YSc4Hf (space group Amm2) by r²SCAN (remark: doubtful: it includes the strain energy of another functional's geometry) -> enthalpy of formation 0.1 eV per atom
Cs3K3H4F2 (space group No. 5) by PET-MAD-S 1.6 (machine-learned potential) -> enthalpy of formation -1.1 eV per atom
Sr3CaRu2O9 (space group No. 14) by r²SCAN (remark: not the ground state) -> enthalpy of formation -2.4 eV per atom
PdTa2Te6 (space group C2/m), sheet, 1 layer by rVV10 -> enthalpy of formation -0.1 eV per atom
BaTl2W2O8 (space group No. 166) by r²SCAN (remark: doubtful: two programs disagree under PBEsol) -> enthalpy of formation -2.3 eV per atom
SrCaNF (space group No. 160) by HSE06 -> enthalpy of formation -2.0 eV per atom
TiIrCo4 (space group No. 216) by MACE-MPA-0 (machine-learned potential) -> enthalpy of formation -0.2 eV per atom
ZrGe2 (space group No. 180) by PET-MAD-S 1.6 (machine-learned potential) -> enthalpy of formation -0.5 eV per atom